Calculated properties

According to DFT-PBE, TiNbAlC (No. 164) (under uniaxial strain of -1.2% in the [11̄00] direction) has a strain energy Es of 1.915 meV/atom and a uniaxial stress σ (positive in tension) of -3.399 GPa.
According to DFT-PBE, aluminum nitride (No. 216) (-0.8% biaxial strain parallel to (110)) has a strain energy Es of 1.977 meV/atom and a mean in-plane stress (negative in compression) of -3.617 GPa.
According to PET-MAD-S 1.6 (machine-learned potential), SbTiNbO6 (P-1) (+0.5% biaxial strain in the (001) plane) has a strain energy Es of 0.368 meV/atom and a mean in-plane stress (negative in compression) of 0.972 GPa.
At the Stillinger-Weber (force field) level, Cd4ZnSe4Te (R3m) (-1% uniaxial strain along [0001]) shows a strain energy Es of 0.660 meV/atom and a uniaxial stress σ (positive in tension) of -0.766 GPa.
According to MACE-MPA-0 (machine-learned potential), CaMnBi₂ (No. 129) (+3.6% (100) biaxial strain, out-of-plane dimension fixed) has a strain energy Es of 18.00 meV/atom and a mean in-plane stress (negative in compression) of 2.596 GPa.
At the DFT-PBE level, wurtzite magnesium telluride (No. 186) (-4.5% biaxial strain parallel to (0001)) shows a strain energy Es of 28.03 meV/atom and a mean in-plane stress (negative in compression) of -2.982 GPa.
According to GFN1-xTB (tight binding), SnGe (Pmma) (+1.6% uniaxial strain along [100]) has a strain energy Es of 1.127 meV/atom and a uniaxial stress σ (positive in tension) of 0.567 GPa.
At the GFN1-xTB (tight binding) level, B20 cobalt monosilicide (No. 198) (-0.5% biaxial strain parallel to (001)) shows a strain energy Es of 0.617 meV/atom and a mean in-plane stress (negative in compression) of -1.763 GPa.
At the PET-OMat-S+D3(BJ) (machine-learned potential) level, In3GaSe4 (Cm) (+3.6% uniaxial strain along [010], other dimensions held) shows a strain energy Es of 7.353 meV/atom and a uniaxial stress σ (positive in tension) of 2.254 GPa.
At the LAK level, CdHgSSe (No. 160) (under uniaxial strain of +0.8% in the [0001] direction) shows a strain energy Es of 0.342 meV/atom and a uniaxial stress σ (positive in tension) of 0.525 GPa.
At the PET-OMat-S (machine-learned potential) level, Sn₂SiGe₃ (No. 44) (+0.5% biaxial strain parallel to (001)) shows a strain energy Es of 0.351 meV/atom and a mean in-plane stress (negative in compression) of 0.411 GPa.
According to SevenNet-0 (machine-learned potential), Au₃Ag₂In₂Sn₂ (No. 44) (-1.5% biaxial strain parallel to (100)) has a strain energy Es of 1.079 meV/atom and a mean in-plane stress (negative in compression) of -0.507 GPa.
At the DFT-PBE level, Ba₂ScTaO₆ (No. 123) (+1% biaxial strain parallel to (110)) shows a strain energy Es of 2.281 meV/atom and a mean in-plane stress (negative in compression) of 2.713 GPa.
At the MEAM (force field) level, FeCoNi2 (Pmm2) (+2.4% biaxial strain in the (010) plane, other dimensions held) shows a strain energy Es of 16.77 meV/atom and a mean in-plane stress (negative in compression) of 9.379 GPa.
According to DFT-PBE, RbLuSe₂ (No. 166) (+2.25% [112̄0]/[11̄00] shear strain) has a strain energy Es of 1.272 meV/atom and a shear stress τ of 0.604 GPa.
According to PET-OMat-S+D3(BJ) (machine-learned potential), 2H-WSSe (P63mc) (+2% biaxial strain in the (0001) plane, other dimensions held) has a strain energy Es of 11.68 meV/atom and a mean in-plane stress (negative in compression) of 4.832 GPa.
At the PET-OMAD-S (machine-learned potential) level, CoNiB2 (P21/m) (-1.6% uniaxial strain along [001]) shows a strain energy Es of 1.907 meV/atom and a uniaxial stress σ (positive in tension) of -5.094 GPa.
According to MACE-MPA-0 (machine-learned potential), TiTa₈AlC₆ (No. 187) (+2.4% (0001) biaxial strain, out-of-plane dimension fixed) has a strain energy Es of 27.59 meV/atom and a mean in-plane stress (negative in compression) of 13.34 GPa.
According to MACE-MPA-0 (machine-learned potential), NiAl₇ (No. 12) (-2.25% (001) biaxial strain, out-of-plane dimension fixed) has a strain energy Es of 10.37 meV/atom and a mean in-plane stress (negative in compression) of -5.156 GPa.
According to DFT-PBE, ScInGaN₃ (No. 156) (under uniaxial strain of +1.5% in the [11̄00] direction) has a strain energy Es of 1.566 meV/atom and a uniaxial stress σ (positive in tension) of 2.469 GPa.
At the PET-OMat-S (machine-learned potential) level, hexagonal diamond tin (No. 194) (-3% biaxial strain parallel to (112̄0)) shows a strain energy Es of 15.37 meV/atom and a mean in-plane stress (negative in compression) of -2.141 GPa.
According to SevenNet-0 (machine-learned potential), R-niobium pentoxide (+1% biaxial strain parallel to (001)) has a strain energy Es of 3.169 meV/atom and a mean in-plane stress (negative in compression) of 3.457 GPa.
At the rigid-ion Morse (force field) level, SnGe₂SiO₈ (No. 47) (+1.5% biaxial strain parallel to (001)) shows a strain energy Es of 8.937 meV/atom and a mean in-plane stress (negative in compression) of 9.476 GPa.
According to DFT-PBEsol, niobium arsenide (No. 109) (-1% biaxial strain parallel to (001)) has a strain energy Es of 3.523 meV/atom and a mean in-plane stress (negative in compression) of -3.237 GPa.